Crystal; Symmetry; System; Method; Coherence fraction κC/κL at 600 K (MLIP, BTE) [%]; τ_4ph⁻¹/τ_tot⁻¹ for heat-carrying phonons at T = 600 K (machine-learned potential, Boltzmann equation) [%]; MFP below which phonons contribute 50% of κ_lat at 600 K (ML potential, BTE) [nm]; a-axis lattice thermal conductivity at 600 K (BTE, machine-learned potential) [W/(m·K)]; κL along b at 600 K (BTE, MLIP) [W/(m·K)]; Lattice thermal conductivity along the c axis at 600 K (BTE, MLIP) [W/(m·K)]
O2 S1 Y2; P-3m1; temperature: 600; Boltzmann equation in PET-MAD, on a structure that the potential relaxed and DFT didn't; 3.29; 7.8; 18.2; 7.18; 7.18; 5.08